Computed values

Calculations on the reaction [C4H7O2]* + HfCp(NMe2)3 → NMe2* + [C4H7O2]Hf(C5H5)(NMe2)2* (HfCp(NMe2)3 = (cyclopentadienyl)tris(dimethylamido)hafnium) at a full inhibitor layer of butanoic acid (bound by nPrCOOH → C4H7O2* + ½ H2; 6.1 per nm²), less one molecule per cell, on bare Cu(111) slab (supercell area 1.48 nm², p_gas = 10 Pa) with transition-state theory on optB88-vdW//r2SCAN+rVV10 (remark: not checked against measurements; a structure isn't fully relaxed; a surface atom is drawn up, over an unknown barrier; from a constrained structure, not a true saddle; with estimated vibrations) yield a log10 of the surface reaction rate constant relative to the adsorbed state, k in s⁻¹, T = 250 °C of -21.4.
With transition-state theory on optB88-vdW//r2SCAN+rVV10, we obtain for the reaction [C3H4F3S]* + MoO2Cl2 → Cl* + [C3H4F3S]MoO2Cl at a full inhibitor layer of CF3C2H4SH (bound by CF3C2H4SH → C3H4SF3* + ½ H2; 5.9 per nm²) on bare Mo(110) (1.54 nm² cell, gas at 10 Pa) (remark: not checked against measurements; from a constrained structure, not a true saddle; its electronic state is in doubt; the top may be a constrained point on the way into the layer; with estimated vibrations) a log10 of the surface reaction rate constant relative to the adsorbed state, k in s⁻¹, T = 400 °C of -15.6.
Calculations on the reaction O-H* + Mo(MeCp)(CO)2(NO) → O-Mo(CO)2(NO)* + MeCpH (Mo(MeCp)(CO)2(NO) = dicarbonyl(methylcyclopentadienyl)(nitrosyl)molybdenum) at a full inhibitor layer of acetic acid (bound by AcOH + OH* → C2H3O2* + H2O; 3.4 per nm²) on non-crystalline SiO2 with 4.1 surface OH groups per square nanometer (supercell area 1.45 nm², p_gas = 10 Pa) with transition-state theory on optB88-vdW//r2SCAN+rVV10 (remark: not checked against measurements; one patch of a glass that a learned potential made; the slab has a lower form; with estimated vibrations) yield a log10 of the surface reaction rate constant relative to the adsorbed state, k in s⁻¹, T = 250 °C of -11.1.
With transition-state theory on rev-vdW-DF2//r2SCAN+rVV10, we obtain for the reaction [C6H5O]* + Ru(tmm)(CO)3 → [C6H5O]Ru(tmm)(CO)2* + CO (Ru(tmm)(CO)3 = tricarbonyl(trimethylenemethane)ruthenium) at a full inhibitor layer of phenol (bound by phenol → C6H5O* + ½ H2; 5.6 per nm²) on clean TiN(100) (supercell area 1.78 nm², p_gas = 10 Pa) (remark: not checked against measurements; from a constrained structure, not a true saddle; other bonds change too; with estimated vibrations) a log10 of the surface reaction rate constant relative to the adsorbed state, k in s⁻¹, T = 250 °C of -101.5.
With transition-state theory on HSE06-D3(BJ)//r2SCAN+rVV10, we obtain for the reaction O-H* + Hf(NMe2)4 → O-Hf(NMe2)3* + HNMe2 (Hf(NMe2)4 = tetrakis(dimethylamido)hafnium) at a full inhibitor layer of butyl(dimethylamino)dimethylsilane (bound by SiMe2(nBu)(NMe2) + H* → SiC6H15* + C2H7N; 2.5 per nm²) on amorphous HfO2 with 6.7 OH per nm² (1.19 nm² cell, gas at 10 Pa) (remark: not checked against measurements; a surface atom is drawn up, over an unknown barrier; an unconfirmed saddle; one patch of a glass that a learned potential made; with estimated vibrations) a log10 of the surface reaction rate constant relative to the adsorbed state, k in s⁻¹, T = 250 °C of -18.6.
Calculations on the reaction RuH(PhEt)* + H2 → RuH2(PhEt·H)* on Si(100)-(2×1), with one H on each dimer atom, carrying the product of Ru(PhEt)(Et-chd) → Ru(PhEt)* + Et-chd (supercell area 1.18 nm², p_gas = 10 Pa) with transition-state theory on ωB97M-V//r2SCAN+rVV10 (remark: not checked against measurements; a lower path may exist; the precursor's own reaction is doubtful; with estimated vibrations) yield a log10 of the surface reaction rate constant relative to the adsorbed state, k in s⁻¹, T = 250 °C of -2.7.
Calculations on the reaction MoO2Cl2 → MoOCl2* + O* at a full inhibitor layer of aniline (bound by aniline → C6H6N* + H*; 4.5 per nm²) on bare C54 TiSi2(001) surface (supercell area 1.57 nm², p_gas = 10 Pa) with transition-state theory on rev-vdW-DF2//r2SCAN+rVV10 (remark: not checked against measurements; from a constrained structure, not a true saddle; the slab has a lower form; the top may be a constrained point on the way into the layer; with estimated vibrations) yield a log10 of the surface reaction rate constant relative to the adsorbed state, k in s⁻¹, T = 400 °C of 0.8.
With transition-state theory on optB88-vdW//r2SCAN+rVV10, we obtain for the reaction Si(OH)(OtBu)3 → C12H27O4Si* + H* (by O-H scission; Si(OH)(OtBu)3 = tris(tert-butoxy)(hydroxy)silane) at a full inhibitor layer of (dimethylamino)trimethylsilane (bound by SiMe3(NMe2) → SiC5H14N* + ½ H2; 1.9 per nm²), less one molecule per cell, on bare Ru(0001) slab (supercell area 1.57 nm², p_gas = 10 Pa) (remark: not checked against measurements; an unconfirmed saddle; with estimated vibrations) a log10 of the surface reaction rate constant relative to the adsorbed state, k in s⁻¹, T = 250 °C of 11.2, a decadic logarithm of the reverse reaction rate constant, k in s⁻¹, at 250 °C of 8.8 and a log10 of the reaction probability per surface collision at 250 °C of 0.0.
With transition-state theory on HSE06-D3(BJ)//r2SCAN+rVV10, we obtain for the reaction MoCl5 → MoCl4* + Cl* at a full inhibitor layer of acetic acid (bound by AcOH + OH* → C2H3O2* + H2O; 3.9 per nm²) on non-crystalline Ta2O5 with 4.7 surface OH groups per square nanometer (supercell area 1.27 nm², p_gas = 10 Pa) (remark: not checked against measurements; a lower path may exist; from a constrained structure, not a true saddle; one patch of a glass that a learned potential made; the inhibitors move aside, over an unknown barrier; the reference layer relaxed to a lower form; the slab has a lower form; the top may be a constrained point on the way into the layer; with estimated vibrations) a log10 of the surface reaction rate constant relative to the adsorbed state, k in s⁻¹, T = 400 °C of 2.6.
Calculations on the reaction Hf(OiPr)4 → Hf(OiPr)3* + OiPr* (Hf(OiPr)4 = tetraisopropoxohafnium) on bare Pt(111) slab (supercell area 1.67 nm², p_gas = 10 Pa) with transition-state theory on optB88-vdW//r2SCAN+rVV10 (remark: r2SCAN+rVV10 missed its lab check on sticking probabilities; its electronic state is in doubt; the saddle may be that of another motion; with estimated vibrations) yield a log10 of the surface reaction rate constant relative to the adsorbed state, k in s⁻¹, T = 250 °C of 7.2.
With transition-state theory on rev-vdW-DF2//r2SCAN+rVV10, we obtain for the reaction O-[C5H5N]* + MoO2Cl2 → O-MoOCl2(O[C5H5N])* at a full inhibitor layer of pyridine (bound by pyridine → C5H4N* + H*; 2.0 per nm²), less one molecule per cell, on native oxide of molybdenum, modeled as amorphous MoO3 with 4.1 OH per nm² (supercell area 1.46 nm², p_gas = 10 Pa) (remark: not checked against measurements; a lower path may exist; a structure isn't fully relaxed; from a constrained structure, not a true saddle; its electronic state is in doubt; one patch of a glass that a learned potential made; with estimated vibrations) a log10 of the surface reaction rate constant relative to the adsorbed state, k in s⁻¹, T = 400 °C of -5.9.
Calculations on the reaction Si(OH)(OtBu)3 → Si(OH)(OtBu)2* + OtBu* (Si(OH)(OtBu)3 = tris(tert-butoxy)(hydroxy)silane) at a full inhibitor layer of aniline (bound by aniline → C6H6N* + ½ H2; 2.7 per nm²) on bare W(110) slab (supercell area 1.48 nm², p_gas = 10 Pa) with transition-state theory on rev-vdW-DF2//r2SCAN+rVV10 (remark: not checked against measurements; from a constrained structure, not a true saddle; with estimated vibrations) yield a log10 of the surface reaction rate constant relative to the adsorbed state, k in s⁻¹, T = 250 °C of -46.0.
With transition-state theory on ωB97M-V//r2SCAN+rVV10, we obtain for the reaction N-H* + Hf(MeCp)2Me(OMe) → N-Hf(MeCp)2Me* + MeOH (Hf(MeCp)2Me(OMe) = methoxo(methyl)bis(methylcyclopentadienyl)hafnium) on amorphous Si2N2O (1.7 NH2/nm², 3.4 OH/nm², 3.4 NH/nm²) (supercell area 1.18 nm², p_gas = 10 Pa) (remark: r2SCAN+rVV10 missed its lab check on sticking probabilities; its edge-sharing tetrahedra may be unusually reactive; one patch of a glass that a learned potential made; the slab has a lower form; with estimated vibrations) a log10 of the surface reaction rate constant relative to the adsorbed state, k in s⁻¹, T = 250 °C of -1.8.
Calculations on the reaction O-[C6H12BO2]* + MoO2Cl2 → O-MoOCl2(O[C6H12BO2])* at a full inhibitor layer of pinacolborane (bound by HBpin + H* → BC6H12O2* + H2; 2.7 per nm²), less one molecule per cell, on non-crystalline Al2O3 with 7.2 surface OH groups per square nanometer (supercell area 1.11 nm², p_gas = 10 Pa) with transition-state theory on rev-vdW-DF2//r2SCAN+rVV10 (remark: not checked against measurements; one patch of a glass that a learned potential made; the slab has a lower form; with estimated vibrations) yield a log10 of the surface reaction rate constant relative to the adsorbed state, k in s⁻¹, T = 400 °C of -1.8.
Calculations on the reaction SiMe3(NMe2) → SiMe3* + NMe2* (SiMe3(NMe2) = (dimethylamino)trimethylsilane) on bare cubic TaN(100), distorted (supercell area 1.54 nm², p_gas = 10 Pa) with transition-state theory on optB88-vdW//r2SCAN+rVV10 (remark: r2SCAN+rVV10 missed its lab check on sticking probabilities; a structure isn't fully relaxed; its electronic state is in doubt; the ideal slab's distortion is peculiar to this cell; the saddle may be that of another motion) yield a log10 of the surface reaction rate constant relative to the adsorbed state, k in s⁻¹, T = 250 °C of 8.4.
With transition-state theory on HSE06-D3(BJ)//r2SCAN+rVV10, we obtain for the reaction MoCl5 → MoCl4* + Cl* at a full inhibitor layer of butylphosphonic acid (bound by BuPO3H2 → PC4H10O3* + H*; 2.8 per nm²) on wurtzite-type CoO(0001) surface with a bridging OH coverage of 5.7 nm⁻² (model of the native oxide of Co) (supercell area 1.40 nm², p_gas = 10 Pa) (remark: not checked against measurements; from a constrained structure, not a true saddle; with estimated vibrations) a log10 of the surface reaction rate constant relative to the adsorbed state, k in s⁻¹, T = 400 °C of 3.4.
Calculations on the reaction HfCp(OMe)3 → Hf(C5H5)(OMe)2* + OMe* (HfCp(OMe)3 = (cyclopentadienyl)trimethoxohafnium) on model ruthenium native oxide, disordered RuO2 on Ru(0001), OH density 3.8 per nm² (supercell area 1.57 nm², p_gas = 10 Pa) with transition-state theory on optB88-vdW//r2SCAN+rVV10 (remark: r2SCAN+rVV10 missed its lab check on sticking probabilities; includes a change of the surface's moments; includes a rearrangement of the surface; its electronic state is in doubt; one patch of a glass that a learned potential made; the saddle may be that of another motion; with estimated vibrations) yield a log10 of the surface reaction rate constant relative to the adsorbed state, k in s⁻¹, T = 250 °C of -2.2.
With transition-state theory on rev-vdW-DF2//r2SCAN+rVV10, we obtain for the reaction N-H* + Ru(dmbd)(CO)3 → N-Ru(CO)3(dmbd·H)* (Ru(dmbd)(CO)3 = tricarbonyl(2,3-dimethylbutadiene)ruthenium) on β-Si3N4(0001) (surface groups per nm²: 6.0 Si-H, 6.0 NH) (supercell area 1.50 nm², p_gas = 10 Pa) (remark: this method missed its lab check on sticking probabilities; a lower path may exist; with estimated vibrations) a log10 of the surface reaction rate constant relative to the adsorbed state, k in s⁻¹, T = 250 °C of -16.7.